According to LAK on r²SCAN geometries, an O atom (bonded to 1 In, 2 Ga and 1 Zn; 3.68 Å from the defect) at an O vacancy holding one H (charge -1; as H on metal; the missing O was bonded to 2 In and 1 Zn; nearest metals In at 1.6 Å, In at 2.1 Å, In at 2.2 Å, Zn at 2.6 Å and Zn at 3.1 Å) in amorphous In-Ga-Zn-O (In:Ga:Zn = 3:1:1) (remark: such values missed their lab check; a learned potential made the glass; it may ionize in a larger cell; metals trap two of the electrons, and in HSE06 such forms are almost never as stable as charge +1) has a NQCC C_Q for ¹⁷O of -2.37 MHz. According to HSE06 on r²SCAN geometries, an O atom (bonded to 3 In at 2.04 to 2.13 Å) in amorphous In-Ga-Zn oxide (In:Ga:Zn = 2:2:1) (defect-free, quenched sample 5) (remark: such values missed their lab check; a learned potential made the glass) has a NQCC C_Q for ¹⁷O of 5.16 MHz. At the B2GP-PLYP-D3(BJ)//ωB97X-D3(BJ) level, F-atom loss on electron ionization of gaseous SiFI3 (products: SiI3⁺ + F + 2 e⁻) (remark: not checked against measurements) shows a thermochemical reaction threshold ΔE(0 K) of 13.22 eV. At the rev-vdW-DF2 level, CH3OH adsorbed on Mo(110) with an F precoverage of 10.7 nm⁻² (periodic surface cell of 1.12 square nanometres) (remark: this method missed its lab check on clean surfaces; the layer rearranges into a lower form than its reference) shows a chemisorption or physisorption energy (negative if bound) of -1.02 eV and a weakening of adsorption relative to the clean surface (positive if weaker) of -0.18 eV. At the binary-encounter-Bethe (BEB) theory on Hartree-Fock orbitals with an ωB97M-V threshold level, gaseous AlMe2(NMe3) (name: dimethyl(trimethylamine)aluminium) (remark: not checked against measurements) shows a total electron ionization cross section at 50 eV of 19.4 Å², a total electron ionization cross section at 70 eV of 20.2 Å², a total electron ionization cross section at 100 eV of 19.3 Å², a total electron ionization cross section at 200 eV of 15.0 Å², a total electron ionization cross section at 500 eV of 8.61 Å² and a total electron ionization cross section at 1000 eV of 5.18 Å². According to RPBE, Ti_Ni in Ni (remark: this method missed its lab check) has a hydrostatic strain-induced shift in formation energy at ΔV/V = -1.5% of 63 meV, a hydrostatic strain-induced shift in formation energy at ΔV/V = +1.5% of -60 meV, a formation energy relative to the unstrained crystal at -2% biaxial strain in the (111) plane of 123 meV, a formation energy relative to the unstrained crystal at +2% biaxial strain in the (111) plane of -111 meV, a change in defect formation energy at -1% strain under uniaxial stress along [100] of 11 meV and a change in defect formation energy at +1% strain under uniaxial stress along [100] of -12 meV. According to transition-state theory on optB88-vdW//r²SCAN+rVV10, trimethylaluminium adsorbed on a full inhibitor layer of bis(dimethylamino)dimethylsilane (bound by SiMe2(NMe2)2 → SiC4H12N* + C2H6N*; 1.3 per nm²) on clean W(110) (1.48 nm² slab cell, gas phase at 10 Pa) (remark: not checked against measurements; with estimated vibrations) has a log10 of the equilibrium fractional coverage by the intact molecule at 250 °C, ignoring reactions of -6.9. At the ωB97X-D3(BJ) level, gaseous GeFBr2 (name: dibromofluorogermyl radical) shows a harmonic wave number ν̃ of vibration 1 of 6 in order of increasing energy of 88 1/cm, a harmonic wave number ν̃ of vibration 2 of 6 in order of increasing energy of 164 1/cm, a harmonic wave number ν̃ of vibration 3 of 6 in order of increasing energy of 174 1/cm, a harmonic wave number ν̃ of vibration 4 of 6 in order of increasing energy of 291 1/cm, a harmonic wave number ν̃ of vibration 5 of 6 in order of increasing energy of 342 1/cm and a harmonic wave number ν̃ of vibration 6 of 6 in order of increasing energy of 701 1/cm. At the ωB97M-V//r²SCAN+rVV10 level, the reaction Ga* + F* + HCOOH(g) → Ga(HCOO)* + HF(g) at a top Ga atom (originally bonded to 3 F and 2 O) on fluorinated β-Ga2O3(010), with 11.6 F per nm² (1.37 nm² cell) (remark: not checked against measurements; the surface is metastable, as it has a lower form) shows a reaction energy ΔE for taking up the ligand of -1.07 eV. According to r²SCAN+rVV10//rev-vdW-DF2, the reaction HMe-amd* → Me-amd* + H* on Al/Sc-terminated Al3Sc(111) (HMe-amd: N,N'-dimethylacetamidine, Me-amd: N,N'-dimethylacetamidinate) (remark: the same calculation in rev-vdW-DF2 missed its lab check) has an intrinsic activation energy of the surface step, from the adsorbed reactant of 0.81 eV and an apparent activation barrier, referenced to the gas-phase reactant of -1.03 eV. At the PBEsol level, (Be, Ti)-codoped w-GaN with Be on 4.17% and Ti on 4.17% of cation sites (σ = 0, single SQS configuration, Ga44Be2Ti2N48) (remark: not checked against measurements) shows a lattice parameter a of 3.173 Å and a c of 5.160 Å. According to HSE06, N_i in Si (spin magnetic moments of 1 and 0 μB in charge states 0 and -1, respectively, metastable in charge state 0) has a (0/-1) level relative to the valence band maximum of 0.36 eV and a (0/-1) level's depth below the conduction band minimum of 0.78 eV. At the ωB97M-V//ωB97X-D3(BJ) level, gaseous Ga(vinyl) (name: vinylgallium) (remark: not checked against measurements; more diffuse functions might bind the anion more; the ion is at best metastable) shows an adiabatic electron affinity (AEA) of -0.01 eV and a vertical photodetachment energy of the anion of 0.01 eV. At the r²SCAN+rVV10 level, the reaction C2H4(g) → C2H4* (addition to dangling bonds; one C atom bonds to the bare site) at a bare C atom on otherwise H-covered diamond(001)-2×1 (neighbouring C atom carrying H, lateral cell area 1.01 nm²) shows a d(C–C) at the TS (bond formed) of 2.39 Å and a lower bound on the imaginary vibrational wavenumber of the transition state of 192 1/cm. According to HSE06 + transition-state theory with a kT/h prefactor, a threefold-coordinated Ge atom with one dangling bond and three Ge neighbours, near the interface between GeO2 and Ge(001) (1.5 Å into the Ge from interface 2, total charge +1, reaction: Ge-H + H in a bond of the channel → bare Ge + H2) (remark: one path at one site in one model; the reactants have a lower arrangement; not checked against measurements) has a log10 kf (kf in s⁻¹, ZPE-corrected) at 125 °C of 3.7 and a log10 kf (kf in s⁻¹, ZPE-corrected) at 400 °C of 7.7. At the B2GP-PLYP-D3(BJ)//ωB97X-D3(BJ) level, the gas-phase dissociative electron attachment e⁻ + Rh(Me-amd)(C2H4)2 → Rh(C2H4)2 + Me-amd⁻ (Me-amd: N,N'-dimethylacetamidinato) (remark: not checked against measurements) shows a thermochemical reaction threshold ΔE(0 K) of 1.82 eV. According to HSE06 on r²SCAN geometries, an O atom (bonded to 1 In, 1 Ga and 2 Zn; 3.91 Å from the defect) at interstitial H (charge +1; as a hydroxyl; nearest metals Zn at 2.2 Å, Zn at 2.4 Å, Zn at 2.7 Å, In at 2.7 Å and In at 2.9 Å) in amorphous InGaZnO4 (remark: such values missed their lab check; a learned potential made the glass) has a NQCC C_Q for ¹⁷O of -1.36 MHz. At the transition-state theory with Eckart tunneling on CCSD(T)//ωB97X-D3(BJ) level, the vapor-phase abstraction reaction of RuCl2(CO)3 with hydrogen atoms producing RuCl(CO)3 and HCl (remark: not checked against measurements; in ωB97M-V at 300 °C it's limited by collisions, so only an upper bound; overstated, as the saddle lies below the reactants; its basis overbinds saddles with such heavy atoms, so the barrier is probably too low) shows a log10 k_HPL at 100 °C (k in cm³/molecule/s) of -8.7, a log10 k_HPL at 200 °C (k in cm³/molecule/s) of -8.6, a log10 k_HPL at 300 °C (k in cm³/molecule/s) of -8.6 and a log10 k_HPL at 400 °C (k in cm³/molecule/s) of -8.5. At the HSE06+rVV10 on r²SCAN+rVV10 geometries level, one W atom on free-standing monolayer 1H-MoSe2 with two neighbouring empty Se columns (remark: the same calculation in r2SCAN+rVV10 missed its lab check) shows an energy of the transition state for crossing the sheet, with the free atom as zero of -5.61 eV and a transition-state energy for passing through the sheet, relative to an adatom on the pristine sheet of -4.05 eV. According to r²SCAN+rVV10, a Hf atom (bonded to 4 Br, and to 4 Ru of the surface) of intact adsorbed HfBr4 on clean Ru(0001) (coverage 0.99 × 10¹⁴ cm⁻²) has a Hf-Br bond length (min) of 2.61 Å, a Hf-Br bond length (max) of 2.83 Å, a distance from Hf to the nearest surface Ru atom of 2.53 Å, a Hf-Ru bond length to surface (max) of 3.16 Å and a height z (z = 0 at the top heavy atom of the adsorbate-free surface) of 2.1 Å. At the ωB97M-V//ωB97X-D3(BJ) level, the gas-phase dissociative ionization e⁻ + AlMe(NH3) → Al(NH3)⁺ + CH3 + 2 e⁻ (remark: not checked against measurements) shows a thermochemical reaction threshold ΔE(0 K) of 7.76 eV. At the PBEsol level, the WC-type WC (32-51) twin boundary (remark: not checked against measurements; a lower structure may exist; may not be converged) shows a separation energy of 4.58 J/m2. According to r²SCAN+rVV10, single Al atom on freestanding pristine monolayer WSe2 in the 1H phase (adsorption site, 81-atom periodic sheet) (remark: the spin state depends on the k-mesh) has a top filled electronic level, measured from the vacuum level on the side where the atom sits of -3.59 eV and an E_LUMO vs. vacuum level on the side with the atom of -3.51 eV. According to HSE06 on r²SCAN geometries, a Ga atom (bonded to 5 O; 3.89 Å from the defect) at an O vacancy holding one H (charge -1; as H on metal; the missing O was bonded to 1 In and 3 Zn; nearest metals Ga at 1.5 Å, In at 1.8 Å, Zn at 2.5 Å, Zn at 2.6 Å and Zn at 3.3 Å) in amorphous In-Ga-Zn oxide (In:Ga:Zn = 1:1:4) (remark: such values missed their lab check; a learned potential made the glass; metals trap two of the electrons, and in HSE06 such forms are almost never as stable as charge +1) has a C_Q (e²qQ/h) of ⁷¹Ga of -16.4 MHz.